Computed values

According to optB88-vdW//rev-vdW-DF2, the reaction Ni(dmap)2(g) + 2 SiH4(g) → Ni(s) + 2 SiH3OCH(CH2N(CH3)2)(CH3)(g) + H2(g) (dmap: 1-dimethylamino-2-propoxide) (remark: this method missed its lab check, putting depositions too far uphill) has an electronic reaction energy of -2.09 eV, a reaction free energy with each gas at 1 bar (200 °C) of -2.29 eV, a reaction free energy with each gas at 1 bar (300 °C) of -2.34 eV and a reaction free energy with each gas at 1 bar (400 °C) of -2.40 eV.